Calculated properties

Calculations on PdPt2Te4 (C2/m) with r2SCAN meta-GGA yield a formation energy per atom of -0.3 eV/atom.
With r2SCAN meta-GGA, we obtain for Ti2AuZn6 (Cmmm) a mean net atomic charge of Ti from Bader analysis of 1.32 e, a mean net atomic charge of Au from Bader analysis of -1.22 e and a mean net atomic charge of Zn from Bader analysis of -0.24 e.
With r2SCAN + SOC, we obtain for C12H26Cl2N2O4Pd (P-1) a hole-band spin splitting of 0.00 meV, a valence-band spin-splitting coefficient α of 0.00 eV Å, a conduction-band spin splitting of 0.00 meV and a linear spin-splitting coefficient of the conduction band of 0.00 eV Å.
Calculations on Sr2Mg16Al (R3m) with r2SCAN meta-GGA yield a 4d-projected local density of states at the Fermi level per eV per strontium atom of 1.04 and a 3p-projected local density of states at the Fermi level per eV per aluminum atom of 0.59.
Calculations on Ca2TiSnSi2O10 (P-1) with r2SCAN + SOC yield a hole-band spin splitting of 0.00 meV, a valence-band spin-splitting coefficient α of 0.00 eV Å, a conduction-band spin splitting of 0.00 meV and a linear spin-splitting coefficient of the conduction band of 0.00 eV Å.
Calculations on Sr2Au4In3 (Cmce) with r2SCAN meta-GGA yield a CIE 1976 lightness of 89, a CIELAB a* of 0.00, a b* value of 3 and a metric chroma C*ab of 3.
With r2SCAN meta-GGA, we obtain for ReGa4 (Im-3m) a volume-normalized absorption cross section of a small nanosphere in water (400–700 nm) of 5.3 μm²/μm³ and a volume-normalized absorption cross section of a small nanosphere in water (700–1350 nm) of 13 μm²/μm³.
Calculations on TaCuSi (Imma) with r2SCAN meta-GGA yield a density of states at the Fermi level with spin-orbit coupling of 0.10 per eV per atom and an atomization energy per atom with SOC of 5.75 eV/atom.